With GGA-PBEsol, we obtain for InGaCuO4 [R3m] (-1.5% uniaxial strain along [11-20]) an average DOS within approximately ±0.2 eV of the Fermi level of 0.348 states/eV per atom, a spin polarization near EF of -82.35 % and a largest local magnetic moment (spin contribution) of 0.592 μB.